* bare monoclinic HfO2(-111), C atom (bonded to 3 H and C; one of 4 alike) of intact adsorbed Si(OEt)4, coverage 0.76 per nm²: r²SCAN+rVV10 carbon–hydrogen bond length 1.09 angstrom, d(C–C) 1.51 angstrom, vertical distance above the highest heavy atom of the adsorbate-free surface 2.4 angstrom